Simulation summary

The (11-20) surface of AlB2-type TaB2 in P6/mmm (6.2 Å film) was studied in rSCAN, where its density of states within about 0.2 eV of the Fermi level equals 0.195 states/eV per atom.
the orthorhombic AgAu4 (0 0 1) surface in Immm (film thickness 7.4 Å) was studied in r2SCAN+D3(BJ), where its density of states within about 0.2 eV of the Fermi level equals 0.272 states/eV per atom.
Within GGA-PBE, a sheet of CdGeSe3 in R3m (2 layers) is found to have a density of states within about 0.2 eV of the Fermi level of 0.575 states/eV per atom.
the rock-salt zirconium nitride (0 0 1) surface (film thickness 9.1 Å) was studied in GGA-PBEsol, where its density of states within about 0.2 eV of the Fermi level equals 0.440 states/eV per atom.